Computed values

T-phase (P42/nmc) Hf0.5Zr0.5O2 (101) film with 5 layers of metal ions and vacuum on both sides, Miller indices referred to a 3.6 × 3.6 × 5.2 Å cell, alternating Hf and Zr planes, under +1.5% biaxial strain, clean surfaces by r²SCAN+rVV10 (remark: not checked against measurements) → energy of the equally strained parent crystal relative to the unstrained bulk monoclinic (P21/c) phase 105.0 meV per cation
isolated HfO2(111) slab of 5 cation planes built from the cubic P-43m phase, at -6% biaxial strain, bare, held to its symmetry by PBEsol on r²SCAN+rVV10 geometries (remark: not checked against measurements) → energy of the equally strained parent crystal relative to the unstrained bulk monoclinic (P21/c) phase 305.3 meV per cation
Pca2_1 ZrO2 (011) slab in vacuum (8 cation layers), c as the polar axis, biaxial strain of +3%, no adsorbates, positive and negative faces defined by the unrelaxed slab's polarization by LDA on r²SCAN+rVV10 geometries (remark: not checked against measurements) → energy of the equally strained parent crystal relative to the unstrained bulk monoclinic (P21/c) phase 145.2 meV per cation